Within TM, the ordered Sr0.375Ca0.625(11-20) surface (space group #166) (film thickness 10.0 Å) is found to have a work function of 2.75 eV.
Within r2SCAN, a slab model of the (11-20) surface of CdInPSe (roughly 8 angstroms thick, using the ordered phase's crystallographic axes) is found to have an electron affinity of 4.00 eV.
Within r2SCAN, the thallium nickelate(001) surface (space group #62) (film thickness 7.8 Å) is found to have a work function of 6.13 eV.
the Ba5Bi2O2(010) surface (space group #12) (film thickness 11.1 Å) was studied in HISS, where its computed smallest direct gap equals 0.396 eV.
Co5Pd3 (space group I4/mmm) was studied in HSE06 (remark: doubtful: it includes the strain energy of another functional's geometry), where its formation energy equals -0.16 eV per atom.
Within PBEsol, ordered LaIn0.5Ga0.5O3 (space group #12) is found to have a volume of 12.8 Å³ per atom.
Within r2SCAN, the CsAgS3(010) surface (space group #15) (film thickness 12.9 Å) is found to have an ionization energy of 4.96 eV.
Within HSE06, a neutral gallium antisite on the silver site (Ga_Ag) in BaAgGa3 (space group #107) (25-atom supercell, referenced to the pure elements) (remark: doubtful: it includes the strain energy of another functional's geometry) is found to have a formation energy of -0.54 eV.
A neutral Ge vacancy (site 1 of 4) in Cu2GeTe3 (space group P1) (24-atom cell, from the pure elements) was studied in SevenNet-0 (machine-learned potential), where its formation energy equals 1.09 eV.
A neutral gallium vacancy (V_Ga) (site 3 of 5) in Ga5N2P2Sb (space group #8) (30-atom host supercell) was studied in PBEsol, where its density of states within about 0.4 eV of the Fermi level equals 0.192 states/eV per atom.
PbSnTe2 (space group #160) was studied in HSE06, where its formation energy equals -0.32 eV per atom.
Within LDA, a neutral thallium vacancy (V_Tl) in a sheet of RuTlOCl4 (28-atom supercell, referenced to the pure elements) (remark: doubtful: it includes the strain energy of another functional's geometry) is found to have a formation energy of 2.63 eV.